DFT results

Rh4In3Sn (I4/mmm) was studied in r2SCAN meta-GGA, where its interband part of Im ε(ω) at a photon energy of 3 eV equals 11 and its interband part of Im ε(ω) at a photon energy of 5 eV equals 8.5.

Within r2SCAN meta-GGA, InCu₆Mg (Amm2) is found to have an optical reflectivity R at 450 nm of 49 %, an optical reflectivity R at 550 nm of 70 %, an optical reflectivity R at 633 nm of 87 % and an optical reflectivity R at 650 nm of 88 %.

Within HSE06 hybrid DFT, ScAl3C3 (P63/mmc) is found to have a theoretical bandgap of 0.74 eV.

Y₄N₂S₃ (C2/m) was studied in r2SCAN meta-GGA, where its stiffness coefficient c11 equals 145 GPa, its stiffness coefficient c12 equals 59.7 GPa, its stiffness coefficient c13 equals 50.5 GPa, its stiffness coefficient c22 equals 176 GPa, its stiffness coefficient c23 equals 45.4 GPa and its stiffness coefficient c33 equals 142 GPa.

Within r²SCAN+rVV10, PdSr₄ (I4/mmm) is found to have a Sr 4d partial density of states at the Fermi level per eV per Sr atom of 0.65 and a Pd 4d partial density of states at the Fermi level per eV per Pd atom of 0.045.

Within r2SCAN meta-GGA, GaZnHfSc (P4mm) is found to have a Sc 3d orbital occupancy per atom of 2.0, an occupied Sc 3d band centre relative to E_F of -1.98 eV, a Hf 5d orbital occupancy per atom of 3.4, an occupied Hf 5d band centre relative to E_F of -2.24 eV, a Zn 3d orbital occupancy per atom of 9.9 and an occupied Zn 3d band centre relative to E_F of -7.61 eV.

Ca2LaFe2GaO8 (Pm) was studied in r²SCAN+U shifted to the HSE06 gap, where its direct absorption onset at α = 1 μm⁻¹ equals 3.92 eV, its theoretical onset–gap separation (E_onset − E_gap) equals 0.45 eV, its direct absorption onset at α = 10 μm⁻¹ equals 4.37 eV, its coefficient of direct absorption for 589 nm light equals 0.00 per μm and its ideal PCE at 0.5 μm absorber thickness (direct transitions only) equals 0.3 %.

Within r2SCAN meta-GGA, ZnPd₄Ba₂Ge₃ (P4̄m2) is found to have a ΔE_f of -0.66 eV atom⁻¹.